Simulation summary

SevenNet-l3i5 (machine-learned potential) predicts that BeMnSeS [Pmm2] (remark: not the ground state) has a Hill-averaged shear modulus G$_{H}$ of 25.92 GPa and a Young's modulus E in the Hill approximation of 69.89 GPa. PBEsol predicts that cubic perovskite SrNbO$_{3}$ (+2% uniaxial strain along [001], other dimensions held) (remark: doubtful) has a density of states N(E) averaged over approximately E$_{F}$ ± 0.2 eV of 0.242 states/eV per atom.